Relaxed structures from a DFT study of interstitial O near the interface of amorphous Al2O3 on monolayer MoS2

They can include metastable forms and reference structures, such as a clean host or a free molecule. Learned potentials proposed many of the starting structures, and made any amorphous part.

A periodic cell (Al60H8Mo16O95S32, charge -1, net moment 1 μB), relaxed in HSE06+D3(BJ):
211
Lattice="12.6898 0 0 0 10.9897 0 0 0 19.6064" pbc="T T T"
S 0.324 1.737 1.636
S 3.53 1.722 1.585
S 6.694 1.718 1.588
S 9.858 1.72 1.6
S 1.926 4.464 1.604
S 5.106 4.464 1.587
S 8.275 4.47 1.591
S 11.449 4.467 1.584
S 0.348 7.213 1.566
S 3.531 7.204 1.581
S 6.695 7.21 1.596
S 9.848 7.221 1.587
S 1.951 9.952 1.597
S 5.118 9.953 1.588
S 8.275 9.954 1.596
S 11.419 9.961 1.598
Mo 1.94 0.811 3.117
Mo 5.108 0.8 3.123
Mo 8.271 0.797 3.129
Mo 11.441 0.796 3.14
Mo 3.521 3.55 3.128
Mo 6.691 3.549 3.128
Mo 0.342 3.569 3.149
Mo 9.86 3.562 3.131
Mo 1.935 6.303 3.116
Mo 5.109 6.291 3.128
Mo 8.276 6.296 3.136
Mo 11.448 6.308 3.106
Mo 0.33 9.039 3.107
Mo 3.536 9.029 3.121
Mo 6.696 9.038 3.136
Mo 9.857 9.042 3.141
S 11.443 4.504 4.647
S 0.344 7.217 4.649
S 1.923 9.944 4.61
S 0.35 1.721 4.67
S 3.525 1.713 4.652
S 6.687 1.717 4.668
S 9.853 1.724 4.662
S 1.938 4.483 4.671
S 5.106 4.461 4.669
S 8.271 4.466 4.673
S 3.521 7.206 4.665
S 6.691 7.205 4.677
S 9.87 7.207 4.669
S 5.106 9.958 4.667
S 8.275 9.957 4.681
S 11.453 9.951 4.671
H 1.99 10.579 6.609
H 9.26 1.694 7.041
O 11.693 3.374 7.265
H 3.238 2.332 7.367
O 2.264 2.609 7.395
O 10.013 4.74 7.388
O 2.339 10.854 7.466
O 11.686 6.708 7.696
O 8.486 6.988 7.72
O 10.537 9.178 7.674
O 4.757 2.035 7.791
H 9.344 4.175 7.79
O 12.422 0.57 7.863
O 9.589 1.732 7.942
O 0.78 8.879 7.893
O 6.651 4.577 8.036
Al 11.802 4.97 8.026
O 0.99 5.311 8.045
O 3.835 4.774 8.123
Al 10.094 7.558 8.126
Al 1.406 1.248 8.239
Al 12.003 9.815 8.249
Al 11.438 1.992 8.291
Al 0.733 7.113 8.303
O 2.743 7.543 8.318
Al 5.266 3.619 8.408
O 4.598 9.892 8.44
Al 2.155 4.07 8.468
Al 7.214 6.143 8.511
Al 2.523 9.327 8.487
O 5.609 7.126 8.588
Al 5.205 0.602 8.697
Al 3.979 6.402 8.773
O 6.881 1.07 9.123
O 0.473 2.651 9.229
Al 8.602 1.397 9.413
Al 5.55 8.705 9.365
O 2.408 1.08 9.682
O 11.575 4.811 9.819
O 10.15 7.234 9.883
O 10.904 1.915 10.009
O 0.282 7.287 10.034
O 12.048 9.877 10.035
O 9.399 0.029 10.178
O 5.248 3.366 10.199
O 2.588 3.744 10.157
O 7.606 6.18 10.295
O 6.887 9.359 10.257
O 2.196 9.628 10.253
O 4.905 0.534 10.51
O 3.703 6.144 10.533
O 8.058 2.572 10.635
Al 1.615 2.334 10.659
Al 11.795 3.304 10.698
Al 11.535 6.399 10.704
Al 11.264 0.261 10.841
Al 6.236 1.925 10.848
Al 3.174 0.114 10.95
O 4.671 8.555 10.895
Al 0.606 8.827 10.915
Al 3.987 4.431 11.092
Al 8.251 10.092 11.069
Al 8.947 7.117 11.25
O 0.211 0.872 11.416
Al 3.438 7.547 11.629
Al 5.672 9.943 11.725
O 0.503 3.216 11.845
Al 6.851 5.602 11.752
O 9.163 8.809 11.813
O 7.102 0.171 11.997
O 10.574 3.56 12.028
Al 8.871 3.125 12.065
O 10.265 6.249 12.089
O 2.64 1.654 12.158
O 12.584 5.682 12.243
O 1.785 7.922 12.152
O 5.333 4.95 12.273
O 12.084 8.421 12.334
O 3.95 10.34 12.427
O 10.665 10.799 12.51
O 5.918 2.273 12.608
O 2.884 4.369 12.636
O 7.728 4.311 12.668
O 7.756 6.783 12.714
Al 0.784 1.523 12.928
Al 10.536 9.066 12.958
Al 1.016 4.42 13.089
Al 10.973 4.962 13.076
Al 0.474 7.155 13.119
O 8.873 1.802 13.197
O 6.245 9.024 13.175
O 4.032 7.13 13.316
Al 7.127 1.245 13.594
Al 3.221 2.708 13.611
Al 10.356 1.026 13.708
Al 6.114 3.811 13.659
O 1.45 0.032 13.816
Al 3.185 10.838 13.865
Al 3.406 5.589 13.995
O 12.029 1.541 14.087
O 1.496 2.853 14.138
Al 8.133 5.723 14.068
O 1.574 5.869 14.131
Al 4.939 8.407 14.14
O 12.201 4.343 14.301
O 9.667 4.807 14.288
O 9.509 8.645 14.438
O 4.364 3.878 14.462
O 3.771 1.304 14.656
O 12.112 7.148 14.661
Al 7.516 9.144 14.724
O 6.908 2.612 14.797
O 6.585 5.243 14.785
O 6.984 10.907 14.779
O 3.704 9.512 14.925
O 11.751 9.768 14.985
Al 0.309 10.942 15.129
O 9.802 0.426 15.21
Al 12.616 2.829 15.376
O 6.056 8.245 15.471
Al 0.083 5.64 15.647
O 8.501 6.564 15.681
Al 10.169 7.119 15.718
O 3.663 5.851 15.795
Al 9.943 4.343 16.003
Al 12.563 8.377 15.997
Al 10.075 9.788 16.004
O 10.828 2.812 16.217
Al 4.467 4.329 16.216
O 1.199 9.613 16.204
O 0.541 1.301 16.267
Al 4.12 1.44 16.399
O 11.038 5.662 16.381
O 8.28 9.617 16.392
O 0.706 4.112 16.468
Al 2.925 9.531 16.5
Al 7.108 0.018 16.611
Al 7.061 2.751 16.556
Al 7.137 5.506 16.555
O 0.993 6.995 16.603
Al 9.882 1.387 16.67
O 3.398 3.018 16.808
O 8.373 4.128 16.752
O 10.909 8.324 16.762
O 5.774 1.309 16.861
O 5.948 4.082 17.026
O 8.192 1.438 17.122
Al 2.666 6.613 17.088
O 3.048 0.207 17.201
Al 5.614 8.07 17.157
O 3.678 8.133 17.296
O 10.586 10.983 17.484
Al 2.009 3.83 17.598
O 6.364 6.644 17.637
Al 1.404 0.8 17.688
O 5.994 9.774 17.672
H 11.364 10.853 18.051
O 2.644 5.298 18.192
H 5.51 10.199 18.383
O 1.58 2.377 18.565
O 0.365 10.842 18.67
H 0.648 10.143 19.254
H 1.046 2.392 19.375

A periodic cell (Al60H8Mo16O95S32, charge -2), relaxed in HSE06+D3(BJ):
211
Lattice="12.6898 0 0 0 10.9897 0 0 0 19.6064" pbc="T T T"
S 3.577 1.731 1.64
S 5.154 4.47 1.65
S 11.493 4.477 1.646
S 0.39 7.215 1.621
S 3.578 7.208 1.637
S 1.994 9.959 1.644
S 5.167 9.961 1.646
S 0.37 1.749 1.687
S 6.74 1.728 1.651
S 9.903 1.731 1.658
S 1.97 4.47 1.661
S 8.32 4.48 1.659
S 6.742 7.217 1.66
S 9.891 7.228 1.653
S 8.319 9.961 1.658
S 11.459 9.968 1.652
Mo 1.983 0.819 3.168
Mo 5.152 0.807 3.182
Mo 8.317 0.804 3.189
Mo 11.49 0.804 3.192
Mo 0.385 3.577 3.209
Mo 3.565 3.556 3.187
Mo 6.737 3.557 3.194
Mo 9.91 3.572 3.193
Mo 1.979 6.309 3.172
Mo 5.154 6.299 3.189
Mo 8.321 6.306 3.205
Mo 11.493 6.316 3.169
Mo 0.373 9.044 3.156
Mo 3.58 9.036 3.172
Mo 6.741 9.045 3.2
Mo 9.902 9.052 3.203
S 0.396 1.727 4.725
S 3.564 1.717 4.708
S 6.733 1.721 4.73
S 9.906 1.731 4.715
S 1.982 4.49 4.731
S 5.147 4.468 4.731
S 8.32 4.473 4.74
S 11.49 4.512 4.717
S 0.391 7.227 4.706
S 3.563 7.215 4.721
S 6.733 7.215 4.744
S 9.916 7.221 4.734
S 1.964 9.948 4.655
S 5.146 9.965 4.725
S 8.322 9.965 4.747
S 11.501 9.958 4.728
H 1.871 10.567 6.661
H 9.104 1.854 7.018
O 11.698 3.336 7.243
H 3.204 2.299 7.379
O 2.236 2.574 7.405
O 9.972 5.372 7.509
O 2.287 10.863 7.478
H 9.205 4.804 7.551
O 11.819 6.729 7.624
O 10.511 9.022 7.59
O 8.222 7.279 7.735
O 4.752 2.042 7.792
O 12.357 0.534 7.874
O 9.493 1.702 7.879
Al 11.729 4.956 7.923
O 0.766 8.887 7.909
O 6.615 4.623 7.977
Al 10.005 7.331 7.976
O 3.805 4.751 8.133
O 1.027 5.291 8.058
Al 11.324 1.965 8.16
Al 11.922 9.727 8.223
Al 1.337 1.244 8.273
Al 0.751 7.087 8.296
O 2.708 7.55 8.322
Al 5.252 3.639 8.393
O 4.552 9.908 8.442
Al 2.108 4.018 8.498
Al 7.116 6.216 8.477
Al 2.471 9.334 8.494
O 5.502 7.122 8.597
Al 5.171 0.609 8.705
Al 3.9 6.377 8.782
O 6.85 1.075 9.128
O 0.537 2.662 9.284
Al 5.5 8.703 9.346
Al 8.574 1.404 9.387
O 2.407 1.05 9.689
O 11.598 4.778 9.763
O 10.121 7.147 9.785
O 10.905 1.893 9.922
O 0.274 7.273 10.038
O 11.989 9.839 10.016
O 9.373 0.03 10.131
O 5.278 3.392 10.19
O 2.636 3.72 10.18
O 6.833 9.371 10.237
O 7.558 6.166 10.257
O 2.167 9.609 10.273
O 4.891 0.534 10.522
O 8.053 2.567 10.621
Al 11.848 3.259 10.601
O 3.663 6.141 10.552
Al 11.513 6.353 10.605
Al 1.667 2.328 10.677
Al 11.243 0.258 10.789
Al 6.234 1.932 10.829
Al 3.166 0.077 10.949
O 4.638 8.559 10.893
Al 0.562 8.817 10.904
Al 8.229 10.078 11.006
Al 4.001 4.437 11.097
Al 8.944 7.076 11.153
O 0.177 0.833 11.418
Al 3.403 7.555 11.628
Al 6.848 5.588 11.727
O 9.144 8.774 11.711
Al 5.669 9.939 11.705
O 0.513 3.182 11.847
O 7.112 0.157 11.984
Al 8.891 3.118 12.033
O 10.601 3.522 11.97
O 10.266 6.222 12.025
O 2.64 1.63 12.173
O 12.585 5.657 12.235
O 1.756 7.919 12.169
O 5.333 4.95 12.278
O 12.056 8.424 12.337
O 3.949 10.323 12.435
O 10.62 10.786 12.468
O 5.918 2.266 12.594
O 7.734 4.297 12.642
O 2.88 4.362 12.649
O 7.768 6.768 12.672
Al 0.765 1.506 12.912
Al 10.478 9.048 12.869
Al 10.986 4.931 13.011
Al 1.008 4.402 13.079
Al 0.434 7.145 13.098
O 8.878 1.807 13.183
O 6.246 9.014 13.154
O 4.011 7.131 13.317
Al 7.135 1.238 13.566
Al 3.213 2.701 13.615
Al 6.121 3.803 13.642
Al 10.352 1.005 13.682
O 1.446 0.021 13.818
Al 3.179 10.839 13.863
Al 3.388 5.589 13.993
Al 8.151 5.713 14.023
O 12.026 1.511 14.087
O 1.491 2.835 14.142
O 1.552 5.854 14.143
Al 4.932 8.412 14.118
O 9.686 4.795 14.245
O 12.195 4.318 14.286
O 9.489 8.677 14.377
O 4.372 3.866 14.458
O 3.766 1.3 14.661
O 12.079 7.134 14.658
Al 7.518 9.14 14.687
O 6.912 2.603 14.78
O 6.605 5.236 14.76
O 6.979 10.903 14.757
O 3.708 9.516 14.927
O 11.756 9.768 15.021
Al 0.309 10.94 15.13
O 9.796 0.414 15.19
Al 12.621 2.815 15.363
O 6.055 8.238 15.445
Al 0.094 5.621 15.621
O 8.531 6.557 15.633
Al 10.212 7.079 15.676
O 3.658 5.836 15.795
Al 9.957 4.321 15.961
Al 12.559 8.376 15.997
Al 10.069 9.767 15.967
O 10.834 2.792 16.202
Al 4.479 4.319 16.203
O 1.206 9.606 16.214
O 0.547 1.294 16.273
Al 4.123 1.435 16.399
O 11.052 5.626 16.37
O 8.274 9.606 16.367
Al 7.071 2.746 16.533
O 0.714 4.099 16.458
Al 7.161 5.504 16.517
Al 2.931 9.526 16.499
Al 7.111 0.01 16.584
Al 9.885 1.369 16.648
O 0.989 6.989 16.588
O 8.388 4.119 16.716
O 10.89 8.298 16.741
O 3.41 3.017 16.814
O 5.779 1.303 16.851
O 5.964 4.081 17.006
O 8.195 1.43 17.103
Al 2.66 6.606 17.081
Al 5.624 8.061 17.131
O 3.056 0.202 17.208
O 3.684 8.121 17.287
O 10.576 10.966 17.474
Al 2.012 3.825 17.593
O 6.391 6.64 17.605
Al 1.408 0.792 17.693
O 5.996 9.765 17.653
H 11.351 10.836 18.042
O 2.626 5.299 18.196
H 5.506 10.192 18.358
O 1.591 2.372 18.57
O 0.375 10.837 18.683
H 0.666 10.189 19.32
H 1.075 2.385 19.391

A periodic cell (Al60H8Mo16O95S32, charge +1, net moment 1 μB), relaxed in HSE06+D3(BJ):
211
Lattice="12.6898 0 0 0 10.9897 0 0 0 19.6064" pbc="T T T"
S 6.981 0.895 1.436
S 10.177 0.89 1.439
S 5.396 3.643 1.445
S 8.572 3.606 1.387
S 11.785 3.604 1.406
S 0.705 6.408 1.403
S 6.954 6.407 1.398
S 10.173 6.404 1.396
S 8.558 9.167 1.399
S 11.775 9.17 1.423
S 0.653 0.911 1.527
S 3.827 0.9 1.475
S 2.24 3.648 1.495
S 3.829 6.399 1.453
S 2.271 9.142 1.486
S 5.399 9.145 1.459
Mo 10.17 2.74 2.949
Mo 8.541 5.453 2.887
Mo 11.802 5.456 2.894
Mo 10.167 8.277 2.917
Mo 0.647 2.745 3.027
Mo 3.831 2.732 3.009
Mo 6.998 2.728 2.963
Mo 2.248 5.49 2.988
Mo 5.412 5.479 2.974
Mo 0.643 8.223 2.966
Mo 3.84 8.211 3.008
Mo 7.007 8.223 2.959
Mo 2.249 10.976 3.016
Mo 5.413 10.975 2.997
Mo 8.574 10.975 2.963
Mo 11.756 10.967 2.997
S 10.168 6.38 4.285
S 0.645 0.902 4.55
S 3.843 0.898 4.537
S 7.008 0.907 4.514
S 10.156 0.917 4.498
S 2.246 3.668 4.543
S 5.431 3.65 4.519
S 8.585 3.667 4.474
S 11.731 3.688 4.489
S 0.63 6.388 4.491
S 3.84 6.38 4.535
S 7.025 6.383 4.483
S 2.224 9.114 4.508
S 5.44 9.132 4.524
S 8.596 9.139 4.492
S 11.738 9.123 4.506
O 10.154 6.324 5.746
H 2.248 9.926 6.634
H 8.845 6.26 6.911
H 3.676 1.731 7.321
H 9.616 1.786 7.296
O 2.703 2.018 7.337
O 11.812 2.955 7.347
O 2.703 10.257 7.414
O 10.972 8.569 7.709
O 5.157 1.435 7.795
O 12.091 6.016 7.778
O 0.106 0.042 7.855
O 8.882 6.324 7.875
O 1.172 8.303 7.899
O 9.939 1.168 7.953
O 7.037 3.971 8.062
O 1.497 4.746 8.094
Al 1.808 0.688 8.204
O 4.248 4.173 8.157
Al 12.428 4.325 8.162
Al 10.634 6.972 8.232
Al 11.803 1.5 8.278
O 3.14 6.974 8.347
Al 12.419 9.282 8.27
Al 1.187 6.552 8.359
Al 5.652 3.005 8.451
Al 2.584 3.418 8.505
Al 2.943 8.773 8.51
O 4.959 9.301 8.472
O 5.996 6.529 8.648
Al 5.583 0.018 8.739
Al 7.505 5.48 8.697
Al 4.343 5.8 8.82
O 0.941 2.149 9.134
O 7.251 0.495 9.167
Al 8.966 0.843 9.428
Al 5.923 8.127 9.418
O 2.792 0.491 9.662
O 11.985 4.259 9.895
O 10.523 6.654 9.95
O 11.374 1.361 10.034
O 12.45 9.315 10.049
O 0.672 6.725 10.061
O 5.647 2.778 10.237
O 3.007 3.13 10.195
O 9.792 10.477 10.192
O 7.286 8.774 10.273
O 2.588 9.052 10.272
O 7.992 5.608 10.392
O 5.279 10.937 10.54
O 4.082 5.553 10.573
Al 1.976 1.739 10.655
O 8.439 2.004 10.675
Al 12.128 2.764 10.796
Al 11.94 5.851 10.793
Al 6.624 1.33 10.898
O 5.064 7.962 10.942
Al 1.007 8.265 10.948
Al 11.677 10.698 10.853
Al 3.545 10.539 10.979
Al 4.38 3.836 11.138
Al 8.645 9.537 11.089
O 0.65 0.301 11.407
Al 9.337 6.568 11.358
Al 3.828 6.957 11.677
Al 6.049 9.367 11.771
O 0.881 2.643 11.853
Al 7.231 5.045 11.86
O 9.559 8.266 11.866
O 7.476 10.591 12.016
Al 9.226 2.55 12.118
O 10.927 2.999 12.1
O 3.025 1.072 12.17
O 10.655 5.687 12.155
O 2.176 7.352 12.186
O 5.716 4.369 12.322
O 0.282 5.108 12.281
O 12.466 7.828 12.344
O 4.329 9.76 12.452
O 11.081 10.244 12.522
O 6.301 1.695 12.656
O 8.109 3.745 12.744
O 3.272 3.784 12.672
O 8.149 6.224 12.804
Al 1.189 0.941 12.943
Al 10.953 8.519 13.023
Al 1.406 3.837 13.114
Al 11.35 4.402 13.148
O 9.244 1.218 13.236
Al 0.873 6.577 13.155
O 6.623 8.448 13.214
O 4.421 6.536 13.358
Al 7.503 0.664 13.641
Al 3.611 2.119 13.633
Al 10.739 0.458 13.727
Al 6.497 3.226 13.716
O 1.833 10.431 13.835
Al 3.568 10.245 13.895
Al 3.791 4.998 14.04
O 12.42 0.958 14.097
O 1.881 2.266 14.153
Al 8.512 5.152 14.158
O 1.963 5.286 14.165
Al 5.323 7.816 14.179
O 12.589 3.763 14.333
O 10.054 4.256 14.362
O 4.75 3.288 14.501
O 9.89 8.065 14.484
O 4.155 0.714 14.682
O 12.501 6.559 14.686
Al 7.899 8.559 14.761
O 7.371 10.322 14.818
O 7.291 2.031 14.851
O 6.96 4.663 14.857
O 4.068 8.909 14.952
O 12.139 9.164 14.952
Al 0.663 10.377 15.12
O 10.206 10.83 15.234
Al 0.312 2.251 15.396
O 6.442 7.651 15.508
Al 0.477 5.059 15.679
O 4.045 5.252 15.848
O 8.879 5.992 15.767
Al 10.55 6.536 15.779
Al 0.261 7.794 15.999
Al 10.449 9.204 16.028
Al 10.334 3.77 16.07
O 11.216 2.235 16.246
Al 4.872 3.737 16.25
O 0.91 0.715 16.274
O 1.551 9.062 16.283
Al 4.512 0.854 16.423
O 11.436 5.09 16.439
O 8.666 9.038 16.437
O 1.097 3.529 16.489
Al 3.296 8.935 16.524
Al 7.45 2.17 16.609
Al 7.519 4.927 16.631
O 1.387 6.428 16.627
Al 7.495 10.426 16.648
Al 10.267 0.812 16.688
O 3.797 2.432 16.849
O 8.764 3.55 16.82
O 11.313 7.762 16.793
O 6.16 0.724 16.909
O 6.337 3.499 17.095
Al 3.05 6.021 17.131
O 8.583 0.855 17.161
Al 5.994 7.492 17.193
O 3.444 10.602 17.218
O 4.056 7.549 17.338
O 10.976 10.413 17.515
Al 2.396 3.235 17.613
Al 1.785 0.175 17.669
O 6.741 6.072 17.709
O 6.38 9.198 17.708
H 11.76 10.322 18.074
O 2.991 4.71 18.25
H 5.794 9.669 18.302
O 1.941 1.76 18.557
H 0.86 9.28 18.697
O 0.815 10.231 18.758
H 1.326 1.799 19.299

A periodic cell (Al60H8Mo16O95S32, charge -1, net moment 1 μB), relaxed in HSE06+D3(BJ):
211
Lattice="12.6898 0 0 0 10.9897 0 0 0 19.6064" pbc="T T T"
S 3.536 1.739 1.593
S 6.697 1.737 1.595
S 9.864 1.74 1.604
S 0.332 1.757 1.644
S 1.93 4.478 1.614
S 5.111 4.479 1.596
S 8.279 4.486 1.6
S 11.457 4.483 1.593
S 0.354 7.227 1.571
S 3.536 7.219 1.588
S 6.698 7.226 1.602
S 9.853 7.236 1.593
S 1.959 9.969 1.602
S 5.123 9.971 1.596
S 8.278 9.972 1.601
S 11.425 9.98 1.602
Mo 1.944 0.828 3.124
Mo 5.113 0.817 3.131
Mo 8.276 0.816 3.133
Mo 11.448 0.817 3.144
Mo 3.526 3.566 3.138
Mo 6.696 3.566 3.139
Mo 9.869 3.58 3.138
Mo 1.941 6.318 3.123
Mo 5.114 6.308 3.136
Mo 8.28 6.314 3.143
Mo 11.454 6.324 3.113
Mo 3.541 9.045 3.128
Mo 0.338 9.055 3.11
Mo 6.7 9.055 3.143
Mo 9.861 9.06 3.143
Mo 0.346 3.585 3.163
S 1.928 9.959 4.615
S 0.355 1.737 4.68
S 3.529 1.728 4.661
S 6.694 1.732 4.676
S 9.86 1.743 4.665
S 1.944 4.5 4.682
S 5.11 4.478 4.679
S 8.279 4.484 4.681
S 11.448 4.521 4.664
S 0.351 7.234 4.653
S 3.525 7.222 4.673
S 6.694 7.223 4.685
S 9.874 7.226 4.671
S 5.111 9.974 4.674
S 8.28 9.976 4.685
S 11.46 9.971 4.668
H 1.967 10.585 6.623
H 9.202 1.868 7.03
O 11.704 3.354 7.25
H 3.221 2.329 7.364
O 2.248 2.602 7.392
O 2.328 10.878 7.468
H 9.278 4.747 7.558
O 10.017 5.351 7.57
O 10.694 8.826 7.589
O 11.823 6.817 7.654
O 4.749 2.047 7.793
O 8.235 7.266 7.786
O 12.381 0.529 7.883
O 9.558 1.683 7.9
O 0.834 8.901 7.903
O 6.614 4.626 8.011
Al 11.792 4.952 7.951
O 1.002 5.319 8.042
O 3.805 4.766 8.137
Al 9.958 7.145 8.075
Al 11.399 2.001 8.223
Al 1.385 1.256 8.254
Al 0.81 7.121 8.332
Al 12.071 9.77 8.283
Al 5.25 3.636 8.405
O 2.728 7.552 8.357
Al 2.119 4.043 8.484
Al 7.104 6.21 8.524
Al 2.561 9.362 8.511
O 4.54 9.899 8.469
O 5.518 7.135 8.618
Al 5.175 0.618 8.71
Al 3.926 6.38 8.808
O 6.862 1.071 9.115
O 0.511 2.642 9.257
Al 8.585 1.397 9.386
Al 5.512 8.71 9.382
O 2.424 1.068 9.682
O 11.632 4.805 9.784
O 10.135 7.13 9.843
O 10.915 1.898 9.971
O 11.999 9.837 10.035
O 9.388 0.002 10.108
O 0.295 7.295 10.05
O 5.26 3.379 10.199
O 2.603 3.739 10.171
O 7.568 6.17 10.292
O 6.852 9.371 10.255
O 2.182 9.635 10.279
O 4.904 0.543 10.523
O 8.06 2.554 10.629
Al 11.824 3.288 10.647
O 3.677 6.135 10.567
Al 1.646 2.329 10.669
Al 11.552 6.367 10.681
Al 11.258 0.263 10.821
Al 6.237 1.929 10.844
O 4.651 8.555 10.919
Al 0.607 8.826 10.945
Al 3.177 0.112 10.971
Al 8.247 10.08 11.034
Al 3.991 4.424 11.109
Al 8.946 7.077 11.223
O 0.206 0.819 11.419
Al 3.43 7.54 11.657
O 9.164 8.779 11.745
Al 5.68 9.937 11.739
O 0.503 3.181 11.848
Al 6.845 5.588 11.759
O 7.124 0.153 12
Al 8.884 3.117 12.05
O 10.584 3.558 11.983
O 10.285 6.251 12.086
O 2.642 1.639 12.162
O 12.598 5.664 12.238
O 1.782 7.923 12.183
O 5.33 4.939 12.289
O 12.082 8.422 12.347
O 3.966 10.345 12.444
O 10.628 10.785 12.479
O 5.927 2.26 12.607
O 2.884 4.35 12.651
O 7.732 4.294 12.658
O 7.771 6.764 12.706
Al 0.778 1.498 12.921
Al 10.507 9.045 12.914
Al 1.015 4.396 13.088
Al 10.983 4.941 13.056
Al 0.464 7.141 13.125
O 8.885 1.803 13.192
O 6.252 9.006 13.178
O 4.031 7.116 13.336
Al 7.142 1.234 13.589
Al 3.219 2.691 13.624
Al 10.356 1.003 13.7
Al 6.121 3.795 13.662
O 1.458 0.013 13.819
Al 3.192 10.822 13.882
Al 3.403 5.572 14.008
O 12.03 1.512 14.082
O 1.494 2.829 14.14
Al 8.148 5.705 14.059
O 1.568 5.85 14.142
Al 4.948 8.392 14.149
O 12.203 4.32 14.293
O 9.679 4.782 14.272
O 9.499 8.657 14.407
O 4.37 3.86 14.471
O 3.77 1.291 14.669
O 12.099 7.129 14.666
Al 7.528 9.133 14.719
O 6.917 2.597 14.796
O 6.6 5.229 14.782
O 6.99 10.895 14.776
O 3.715 9.496 14.938
O 11.759 9.757 15.005
Al 0.318 10.926 15.132
O 9.802 0.409 15.204
Al 12.621 2.809 15.371
O 6.069 8.229 15.475
Al 0.095 5.619 15.641
O 8.525 6.549 15.665
Al 10.198 7.085 15.708
O 3.664 5.829 15.806
Al 9.954 4.318 15.99
Al 12.567 8.366 16.003
Al 10.079 9.769 15.993
O 10.838 2.789 16.21
Al 4.477 4.311 16.223
O 1.209 9.599 16.216
O 0.55 1.285 16.267
Al 4.127 1.426 16.411
O 11.052 5.63 16.38
O 8.286 9.602 16.39
O 0.716 4.093 16.462
Al 7.154 5.492 16.548
Al 2.935 9.514 16.512
Al 7.117 0.003 16.607
Al 7.071 2.736 16.554
O 0.997 6.982 16.6
Al 9.889 1.367 16.664
O 8.386 4.112 16.743
O 3.408 3.005 16.821
O 10.906 8.301 16.756
O 5.782 1.295 16.864
O 5.961 4.07 17.025
O 8.2 1.424 17.12
Al 2.668 6.598 17.096
O 3.056 0.191 17.213
Al 5.628 8.054 17.16
O 3.688 8.114 17.304
O 10.588 10.964 17.481
Al 2.012 3.815 17.6
O 6.385 6.629 17.635
Al 1.408 0.784 17.69
O 6.002 9.759 17.674
H 11.369 10.838 18.045
O 2.635 5.285 18.203
H 5.518 10.185 18.384
O 1.581 2.362 18.566
O 0.364 10.837 18.679
H 0.641 10.119 19.243
H 1.044 2.376 19.374
